Relaxed structures from a DFT study of Cu on In's site at the P core of the perfect 60° dislocation in InP (F-43m)

They can include metastable forms and reference structures, such as a clean host or a free molecule. Learned potentials proposed many of the starting structures, and made any amorphous part.

The defect in the dipole's cell (CuIn287P288, charge +2), relaxed in r2SCAN:
576
Lattice="19.6787 -20.5315 -0.9592 23.5939 20.5315 0.4259 0 0 16.707" pbc="T T T"
P 23.928 -3.85 -0.069
In 19.068 -2.981 -0.081
In 26.344 -2.993 -0.059
P 16.724 -3.897 -0.01
Cu 12.046 -3.29 -0.004
P 21.716 -7.261 0.101
P 29.094 -7.189 0.133
In 24.122 -6.411 0.08
P 31.58 -3.571 0.089
P 21.517 -17.536 0.203
In 23.964 -16.649 0.206
P 24.137 -14.087 0.217
In 19.348 -13.25 0.249
In 26.579 -13.249 0.237
P 19.385 -10.693 0.238
P 26.645 -10.667 0.187
In 21.783 -9.822 0.184
In 29.08 -9.799 0.218
In 16.925 -6.442 0.172
In 31.523 -6.225 0.189
In 16.812 -16.696 0.259
P 16.957 -14.143 0.32
In 14.643 -9.903 0.371
P 14.587 -7.379 0.373
In 34.213 -2.897 0.404
P 12.254 -10.729 0.528
In 9.892 -6.46 0.644
P 42.153 -0.473 0.577
In 37.481 0.428 0.61
P 35.008 -0.42 0.688
P 7.486 -7.263 0.75
P 38.006 2.949 0.761
P 10.082 -3.902 0.852
In 5.395 -2.932 0.905
In 33.45 4.055 0.934
In 35.861 7.285 0.879
P 33.444 6.562 0.994
P 6.152 -0.444 1.094
In 1.325 0.464 1.107
P 31.092 3.175 1.064
In 31.062 10.73 1.096
In 8.682 0.42 1.187
P 9.231 2.931 1.197
In 28.678 7.371 1.169
P 28.66 9.904 1.198
In 11.798 3.668 1.346
P 11.778 6.283 1.274
P 26.328 6.431 1.3
In 14.202 7.222 1.333
P 14.216 9.83 1.259
P 21.493 9.805 1.339
In 16.655 10.674 1.325
In 23.892 10.686 1.301
P 23.967 13.245 1.337
P 16.736 13.255 1.323
In 26.359 14.149 1.287
In 26.455 3.883 1.356
P 19.114 6.378 1.387
In 21.522 7.243 1.369
In 19.184 14.089 1.362
P 19.418 16.651 1.428
P 26.582 16.703 1.378
In 21.877 17.539 1.431
P 14.828 -0.532 1.526
P 16.846 2.946 1.465
P 24.112 2.96 1.471
In 19.265 3.815 1.481
In 17.228 0.398 1.628
P 22.163 -0.465 1.735
P 29.317 -0.425 1.717
In 24.531 0.428 1.717
In 15.307 -3.048 1.917
P 20.273 -3.857 2.024
In 22.661 -2.991 1.996
In 31.423 0.85 2.018
P 12.921 -3.975 2.057
P 27.678 -3.807 2.066
In 30.122 -2.899 2.115
P 25.377 -7.248 2.182
In 20.496 -6.41 2.182
In 27.8 -6.384 2.205
P 17.943 -17.582 2.338
In 20.356 -16.665 2.298
P 20.528 -14.108 2.332
In 22.941 -13.235 2.308
P 22.996 -10.67 2.276
P 30.282 -10.717 2.322
In 18.198 -9.834 2.33
In 25.417 -9.821 2.271
P 18.119 -7.285 2.264
P 32.738 -7.162 2.302
In 15.813 -13.262 2.42
In 13.327 -6.485 2.401
In 35.213 -6.391 2.45
P 15.824 -10.725 2.45
P 35.404 -3.814 2.499
In 11.041 -9.918 2.615
In 37.925 -2.999 2.562
P 10.995 -7.404 2.695
P 38.579 -0.492 2.691
In 41.031 0.42 2.674
In 34.051 0.674 2.815
In 6.301 -6.449 2.857
In 8.792 -3.126 2.936
In 36.951 3.91 2.862
P 6.413 -3.908 2.971
P 34.559 3.156 3
P 37.017 6.436 2.953
In 32.258 7.366 3.095
P 2.508 -0.433 3.167
In 4.986 0.456 3.193
P 5.491 2.991 3.24
In 29.916 4.041 3.164
P 29.869 6.551 3.244
P 32.217 9.881 3.169
P 9.566 -0.699 3.309
In 7.989 3.803 3.296
P 8.11 6.383 3.286
In 13.012 10.749 3.334
In 27.457 10.721 3.296
P 13.143 2.867 3.442
P 27.645 3.005 3.449
P 15.46 6.379 3.437
In 10.568 7.203 3.354
In 25.118 7.274 3.39
P 17.872 9.812 3.419
P 25.079 9.826 3.38
In 20.294 10.665 3.428
P 20.379 13.23 3.446
P 27.5 13.263 3.359
In 22.796 14.109 3.434
In 15.568 3.801 3.529
In 22.894 3.832 3.546
P 22.738 6.387 3.459
In 17.887 7.239 3.467
P 23.04 16.666 3.507
In 25.461 17.588 3.48
In 13.585 0.308 3.578
P 20.509 2.956 3.587
P 18.5 -0.456 3.759
P 25.755 -0.475 3.84
In 20.893 0.412 3.776
In 28.075 0.494 3.768
In 18.944 -2.988 4.029
P 16.558 -3.884 4.067
P 23.925 -3.851 4.105
In 26.341 -2.993 4.117
P 21.715 -7.26 4.279
P 29.096 -7.193 4.311
In 16.88 -6.419 4.321
In 24.12 -6.411 4.256
P 31.581 -3.572 4.266
P 21.527 -17.542 4.376
In 16.811 -16.698 4.434
In 23.979 -16.668 4.375
P 24.144 -14.101 4.393
In 26.587 -13.265 4.414
In 19.347 -13.248 4.423
P 19.386 -10.691 4.414
P 26.649 -10.679 4.366
In 21.782 -9.82 4.36
In 29.082 -9.804 4.399
In 31.524 -6.227 4.367
In 12.052 -3.182 4.391
P 11.461 -0.712 4.439
P 16.959 -14.146 4.495
In 14.611 -9.853 4.518
P 14.522 -7.311 4.488
In 34.212 -2.898 4.58
P 12.237 -10.712 4.689
P 42.179 -0.474 4.747
In 9.814 -6.62 4.809
In 37.475 0.427 4.782
P 7.407 -7.342 4.933
P 35.003 -0.421 4.862
P 38.005 2.947 4.936
P 9.795 -4.126 4.984
In 5.391 -2.939 5.094
In 33.45 4.059 5.109
In 35.857 7.298 5.05
P 31.093 3.176 5.239
P 33.442 6.566 5.167
P 6.084 -0.452 5.309
In 1.366 0.453 5.265
In 28.659 7.341 5.346
In 31.015 10.671 5.275
In 8.593 0.412 5.38
P 9.228 2.914 5.393
P 14.217 9.832 5.437
P 28.619 9.867 5.376
In 11.802 3.64 5.504
In 26.444 3.868 5.532
P 11.78 6.271 5.453
P 26.31 6.413 5.476
In 14.199 7.223 5.509
In 21.529 7.25 5.546
P 21.497 9.81 5.514
In 16.656 10.675 5.502
In 23.896 10.688 5.476
P 23.969 13.245 5.513
P 16.739 13.257 5.501
In 19.188 14.09 5.538
In 26.361 14.146 5.463
P 24.1 2.95 5.647
P 16.862 2.965 5.642
P 19.123 6.392 5.563
P 19.426 16.652 5.604
P 26.579 16.698 5.555
In 21.888 17.54 5.606
P 14.932 -0.53 5.728
In 19.273 3.831 5.659
In 17.278 0.421 5.835
P 22.133 -0.466 5.903
P 29.321 -0.425 5.892
In 24.509 0.416 5.889
P 20.213 -3.851 6.143
In 22.616 -2.996 6.142
P 27.678 -3.808 6.239
In 15.482 -3.018 6.214
In 31.424 0.852 6.196
In 20.471 -6.4 6.343
In 30.123 -2.899 6.292
P 22.995 -10.67 6.448
In 25.415 -9.82 6.441
P 18.088 -7.271 6.412
P 25.377 -7.247 6.355
In 27.8 -6.384 6.38
P 17.942 -17.583 6.512
In 20.355 -16.666 6.465
P 20.527 -14.109 6.504
In 22.939 -13.235 6.475
P 30.283 -10.727 6.502
In 18.183 -9.825 6.493
P 32.738 -7.164 6.48
P 13.205 -4.006 6.51
In 15.806 -13.249 6.582
P 15.806 -10.708 6.591
In 13.36 -6.524 6.617
In 35.213 -6.392 6.626
P 35.404 -3.814 6.675
In 37.926 -3 6.736
In 11.046 -9.923 6.8
In 41.027 0.42 6.832
P 11.009 -7.411 6.873
P 38.575 -0.492 6.861
In 6.288 -6.452 7.042
In 34.053 0.674 6.993
In 36.951 3.912 7.035
In 8.777 -3.163 7.109
P 37.013 6.44 7.121
P 6.386 -3.913 7.173
P 34.559 3.156 7.174
In 29.915 4.037 7.34
In 32.258 7.36 7.272
P 32.218 9.874 7.344
P 2.487 -0.436 7.363
In 4.958 0.453 7.401
P 5.487 2.985 7.427
P 29.868 6.546 7.42
P 9.553 -0.728 7.521
In 7.989 3.787 7.479
P 8.111 6.37 7.472
In 10.572 7.188 7.531
In 13.011 10.746 7.511
In 27.448 10.715 7.478
P 27.488 13.255 7.542
P 13.144 2.851 7.61
P 27.643 3.001 7.625
P 15.458 6.375 7.613
P 22.736 6.388 7.638
In 17.884 7.237 7.643
In 25.116 7.272 7.57
P 17.871 9.81 7.596
P 25.072 9.822 7.56
In 20.293 10.664 7.604
P 20.379 13.228 7.623
In 22.796 14.106 7.61
In 13.574 0.285 7.703
In 15.564 3.795 7.7
In 22.896 3.835 7.726
P 23.04 16.663 7.686
In 25.463 17.581 7.662
P 20.512 2.964 7.767
In 28.072 0.49 7.939
P 18.523 -0.456 7.966
P 25.751 -0.477 8.008
In 20.906 0.423 7.97
In 19.043 -2.98 8.244
P 16.696 -3.884 8.319
P 23.908 -3.851 8.256
In 26.328 -2.996 8.281
P 21.701 -7.257 8.438
In 24.109 -6.41 8.423
P 31.58 -3.572 8.442
P 21.515 -17.54 8.549
In 23.962 -16.649 8.542
P 26.645 -10.669 8.539
In 21.774 -9.819 8.528
P 29.095 -7.192 8.487
In 16.908 -6.428 8.513
In 31.524 -6.227 8.544
In 16.808 -16.691 8.606
P 24.136 -14.087 8.565
In 26.578 -13.25 8.581
In 19.343 -13.247 8.593
P 19.375 -10.689 8.577
In 29.081 -9.803 8.573
In 12.075 -3.15 8.65
P 11.459 -0.69 8.634
P 16.95 -14.136 8.664
In 14.633 -9.898 8.702
P 14.568 -7.37 8.675
In 34.214 -2.897 8.756
P 12.246 -10.73 8.866
P 42.139 -0.475 8.919
In 9.826 -6.635 8.987
P 35.009 -0.419 9.039
In 37.482 0.43 8.958
P 7.415 -7.347 9.107
P 38.003 2.953 9.112
P 9.82 -4.14 9.153
In 35.858 7.285 9.228
In 5.377 -2.944 9.29
In 33.449 4.052 9.285
P 33.442 6.557 9.343
In 1.304 0.462 9.427
P 31.091 3.17 9.414
In 31.018 10.665 9.449
P 6.083 -0.46 9.515
In 28.662 7.34 9.522
In 8.625 0.376 9.607
P 9.223 2.888 9.591
P 11.78 6.244 9.634
P 14.214 9.823 9.615
P 28.621 9.865 9.553
In 26.353 14.139 9.644
In 11.796 3.603 9.672
In 26.449 3.87 9.709
P 19.115 6.382 9.741
P 26.312 6.414 9.654
In 14.193 7.212 9.684
In 21.522 7.244 9.724
P 21.49 9.805 9.693
In 16.653 10.67 9.678
In 23.889 10.683 9.655
P 23.961 13.241 9.693
P 16.736 13.252 9.678
In 19.184 14.087 9.714
P 26.569 16.69 9.747
P 16.849 2.948 9.82
P 24.106 2.953 9.825
In 19.264 3.82 9.838
P 19.419 16.648 9.781
In 21.88 17.534 9.781
P 14.872 -0.551 9.949
In 17.245 0.399 10.019
P 22.162 -0.467 10.08
P 29.316 -0.427 10.066
In 24.528 0.423 10.067
P 20.281 -3.855 10.349
In 22.665 -2.995 10.332
P 27.669 -3.807 10.409
In 15.531 -3.018 10.413
In 31.425 0.844 10.365
P 25.369 -7.243 10.526
In 20.492 -6.407 10.527
In 30.116 -2.901 10.464
In 20.352 -16.664 10.642
P 22.988 -10.666 10.621
In 25.409 -9.816 10.615
P 18.114 -7.287 10.598
In 27.794 -6.383 10.553
P 17.938 -17.579 10.686
P 20.522 -14.106 10.678
In 22.935 -13.23 10.652
P 30.281 -10.729 10.676
In 18.193 -9.837 10.674
P 32.736 -7.167 10.657
P 13.276 -4.07 10.682
In 15.809 -13.258 10.768
P 15.814 -10.719 10.79
In 13.387 -6.589 10.782
In 35.211 -6.394 10.803
P 35.402 -3.816 10.852
In 37.922 -3 10.913
In 11.053 -9.945 10.976
P 11.021 -7.435 11.047
P 38.574 -0.493 11.041
In 41.025 0.423 11.02
In 6.296 -6.465 11.215
In 34.053 0.674 11.169
In 36.949 3.913 11.216
In 8.818 -3.225 11.3
P 37.012 6.441 11.307
P 6.411 -3.925 11.354
P 34.557 3.156 11.354
In 32.26 7.352 11.449
P 2.41 -0.431 11.521
In 4.84 0.484 11.514
In 29.918 4.032 11.518
P 32.221 9.865 11.517
P 5.461 2.997 11.592
In 7.96 3.82 11.638
P 8.098 6.392 11.638
P 29.869 6.541 11.596
In 10.565 7.187 11.697
In 25.117 7.272 11.746
P 25.072 9.822 11.737
In 13.009 10.742 11.687
In 27.449 10.713 11.654
P 27.492 13.253 11.719
P 13.12 2.826 11.817
P 27.645 3.001 11.802
P 15.448 6.361 11.791
P 22.737 6.39 11.814
In 17.878 7.229 11.819
P 17.865 9.802 11.773
In 20.288 10.658 11.782
P 20.372 13.224 11.801
In 22.788 14.102 11.789
In 25.445 17.577 11.841
P 9.58 -0.797 11.857
P 20.516 2.964 11.942
In 15.561 3.783 11.881
In 22.9 3.837 11.901
P 23.027 16.659 11.867
In 13.699 0.316 12.033
P 18.554 -0.462 12.125
In 20.93 0.425 12.136
In 28.077 0.491 12.12
P 25.757 -0.477 12.19
In 19.084 -2.979 12.429
P 16.75 -3.905 12.491
P 23.927 -3.85 12.452
In 26.342 -2.995 12.466
P 21.712 -7.259 12.625
In 24.118 -6.41 12.605
P 31.577 -3.572 12.617
P 21.511 -17.534 12.73
In 23.959 -16.651 12.724
P 24.134 -14.088 12.743
P 26.641 -10.665 12.714
In 21.779 -9.82 12.71
In 29.077 -9.8 12.746
P 29.091 -7.19 12.661
In 16.924 -6.448 12.691
In 31.521 -6.226 12.718
In 16.811 -16.697 12.786
P 16.956 -14.144 12.845
In 19.346 -13.25 12.774
In 26.574 -13.246 12.76
P 19.382 -10.692 12.762
In 14.634 -9.887 12.895
P 14.573 -7.355 12.881
In 12.192 -3.457 12.863
In 34.21 -2.897 12.932
P 11.546 -0.942 12.903
P 12.245 -10.713 13.062
P 42.148 -0.473 13.107
In 37.478 0.427 13.137
In 9.837 -6.71 13.177
P 35.005 -0.421 13.217
P 7.415 -7.37 13.281
P 9.851 -4.217 13.337
P 38.005 2.948 13.289
In 35.859 7.298 13.414
In 5.389 -2.961 13.459
In 33.451 4.059 13.467
P 33.444 6.566 13.526
P 5.907 -0.431 13.624
In 1.319 0.467 13.633
P 31.093 3.179 13.598
In 31.017 10.645 13.623
In 8.32 0.441 13.677
P 9.159 2.891 13.735
In 28.661 7.333 13.698
P 28.618 9.857 13.729
P 11.763 6.245 13.808
P 26.311 6.411 13.83
P 14.209 9.815 13.791
In 23.892 10.685 13.833
In 26.355 14.141 13.818
In 11.749 3.612 13.857
In 26.448 3.867 13.886
P 19.119 6.389 13.918
In 14.186 7.202 13.862
In 21.527 7.248 13.901
P 21.493 9.808 13.87
In 16.649 10.664 13.856
P 16.733 13.248 13.855
P 23.962 13.243 13.87
In 19.181 14.085 13.893
P 26.574 16.693 13.923
P 16.862 2.954 13.997
P 24.106 2.951 14.001
In 19.276 3.831 14.013
P 19.414 16.648 13.959
In 21.872 17.538 13.961
P 14.999 -0.551 14.133
P 29.321 -0.423 14.247
In 17.34 0.421 14.189
In 24.527 0.42 14.246
P 22.158 -0.468 14.262
P 20.281 -3.857 14.549
In 22.667 -2.995 14.522
P 27.677 -3.805 14.593
In 15.577 -3.055 14.561
In 30.122 -2.898 14.644
In 31.425 0.854 14.551
P 25.375 -7.243 14.708
In 20.496 -6.41 14.711
In 27.799 -6.382 14.733
In 20.352 -16.663 14.827
In 22.937 -13.232 14.833
P 22.993 -10.667 14.803
P 30.279 -10.72 14.85
In 25.413 -9.816 14.797
P 18.119 -7.288 14.788
P 32.735 -7.164 14.831
P 17.94 -17.581 14.868
P 20.525 -14.106 14.86
In 15.814 -13.262 14.946
In 18.198 -9.838 14.857
P 15.821 -10.725 14.971
In 13.423 -6.544 15.009
In 35.21 -6.393 14.979
P 13.335 -4.025 15.021
P 35.4 -3.815 15.029
In 37.92 -3 15.092
In 11.06 -9.905 15.177
P 11.447 -1.101 15.233
P 38.573 -0.492 15.22
In 41.024 0.422 15.202
P 11.049 -7.388 15.266
In 34.053 0.673 15.347
In 6.287 -6.488 15.383
In 8.825 -3.234 15.437
In 36.953 3.909 15.392
P 6.423 -3.955 15.531
P 34.56 3.155 15.531
P 37.017 6.436 15.482
In 32.265 7.371 15.632
P 9.375 -0.722 15.685
P 2.454 -0.429 15.721
In 29.919 4.046 15.698
P 32.233 9.888 15.701
In 4.904 0.485 15.771
P 5.467 3.006 15.778
In 7.964 3.821 15.818
P 8.098 6.395 15.817
P 29.874 6.556 15.775
In 27.451 10.706 15.832
In 10.56 7.2 15.875
In 25.118 7.271 15.924
P 25.074 9.82 15.915
In 13.009 10.746 15.862
P 27.486 13.246 15.894
P 13.095 2.825 15.983
P 27.648 3.007 15.981
P 15.443 6.35 15.966
P 22.738 6.389 15.991
In 17.874 7.222 15.997
P 17.864 9.798 15.95
In 20.287 10.657 15.959
P 20.373 13.223 15.978
In 22.79 14.104 15.965
P 23.027 16.662 16.041
In 25.445 17.585 16.017
In 13.592 0.293 16.073
P 20.517 2.962 16.119
In 15.554 3.766 16.057
In 22.901 3.836 16.078
P 18.551 -0.463 16.322
In 20.929 0.425 16.324
In 28.078 0.496 16.297
P 25.758 -0.474 16.368
